CdCaF4(11-20) surface (space group No. 166), film thickness 7.6 Å | PBE+D4 | ionization potential 7.03 eV
Cd3MgS4(010) surface (space group No. 11), film thickness 7.6 Å | HSE06@PBE | ionization potential 5.81 eV
Na2ClF(110) surface (space group No. 123), film thickness 13.3 Å | DFT (PBEsol) | ionization potential 6.54 eV
Ir2SbAsS2(001) surface (space group No. 4), film thickness 11.8 Å | HSE06@PBE | ionization potential 5.39 eV
WSTe, nanosheet | r2SCAN meta-GGA (remark: doubtful) | ionization potential 5.87 eV
rutile MgF2(100) surface, film thickness 6.9 Å | DFT (PBEsol) | ionization potential 9.48 eV
InGaPSb(11-20) surface (space group No. 160), film thickness 8.5 Å | DFT (PBE) | ionization potential 4.82 eV
MgZn2Te3, (100) film, about 11 Å thick ({110} on the underlying cubic axes) | DFT-LDA | ionization potential 5.50 eV
ZrO2 (space group Pca21), (100) surface, 10.5 Å film | HSE06 hybrid DFT | ionization potential 8.33 eV
MoWSe2Te2 (space group No. 8), nanosheet, 2L | DFT-LDA | ionization potential 5.13 eV
Ga3AsSb2(010) surface (space group No. 44), film thickness 19.0 Å | HSE06+D3(BJ) | ionization potential 4.92 eV
GaAlN2 (space group P3m1), (11-20) surface, 9.4 Å film | DFT-LDA | ionization potential 6.12 eV
ZnMgTe2(11-20) surface (space group No. 156), film thickness 11.0 Å | DFT (PBEsol) | ionization potential 5.53 eV
AlScO3(11-20) surface (space group No. 161), film thickness 7.7 Å | DFT (PBEsol) | ionization potential 6.58 eV
Bi2MnTe4 (space group No. 166), nanosheet, 1 ML | r2SCAN+rVV10 | ionization potential 4.97 eV
In2SbI (space group No. 186), nanosheet, 1 ML | DFT-LDA (remark: doubtful) | ionization potential 4.90 eV
Mo2SSe3 (space group No. 10), nanosheet, 1 ML | PBE+D3(BJ) (remark: doubtful) | ionization potential 5.57 eV
CuPt-ordered In2AsSb (space group R3m), (11-20) surface, 8.9 Å film | DFT (PBEsol) | ionization potential 4.75 eV
wurtzite GaN(10-10) surface (space group No. 186), film thickness 13.8 Å | DFT (PBE) | ionization potential 5.72 eV; vs expt.: GaN (P63mc): ionisation energy 7.5 eV (p-type; sum of electron affinity and band gap)
BeSiCTe (space group No. 160), nanosheet, 1 ML | DFT-LDA (remark: doubtful) | ionization potential 4.95 eV
In2S3(10-11) surface (space group No. 167), film thickness 11.0 Å | PW91 | ionization potential 6.38 eV
1T-HfSe2 (space group P-3m1), sheet, 1 layer | DFT-LDA | ionization potential 5.70 eV
cubic PtRb2I6(111) surface, film thickness 19.3 Å | r2SCAN meta-GGA | ionization potential 5.69 eV
Sn2Ge2SeTe3(010) surface (space group No. 8), film thickness 8.6 Å | HSE06@PBE | ionization potential 4.83 eV